| Crystal | Space group | Case | Method | Remark | Result |
|---|---|---|---|---|---|
| GeSc2Se2Te2 | - | two-dimensional crystal | GGA-PBE | doubtful | electron affinity χ 4.82 eV |
| ZnNiSi2O6 | C2/c, monoclinic | - | PBE+U | - | formation energy from the elements -2.55 eV/atom |
| Sr2SnS4 | Ama2 | +2% uniaxial strain along [100] | r²SCAN | - | direction-averaged hole mass mh (harmonic mean) 1.109 m0; strain energy per atom 1.217 meV per atom; tension-positive uniaxial stress 0.743 GPa |
| HgMgF4 | Cmmm, orthorhombic | - | LDA | - | atomic volume 13.4 Å³/atom |